| Crystal | Space group | System | Theory | Remark | Result |
|---|---|---|---|---|---|
| amorphous indium gallium zinc oxide with an atomic ratio of In:Ga:Zn = 10:1:1 | - | O atom (bonded to 3 In and 1 Zn; 3.65 Å from the defect) at an O vacancy holding two H (charge +2; as one H on metal and a hydroxyl; the missing O was bonded to 2 In and 1 Ga; nearest metals Ga at 1.8 Å, In at 2.0 Å, In at 2.3 Å, In at 3.2 Å and In at 3.5 Å) | r2SCAN | not checked against measurements; a learned potential made the glass; without the cell's charged background, about 0.2 eV higher per unit of positive charge; with the core hole its sign may differ | initial-state O 1s binding energy relative to the average for oxygen in the defect-free film -0.01 eV; change in the atom's initial-state O 1s binding energy on introducing the defect 0.06 eV |
| Rh (rhodium metal) | Fm-3m | random distribution of Ta on the Rh sublattice, 5.8 defects per 100 lattice sites | PBEsol | - | typical Ta–Ta NN distance 3.46 Å; typical nearest-neighbor distance from Ta to Rh 2.63 Å; typical Rh–Rh NN distance 2.65 Å |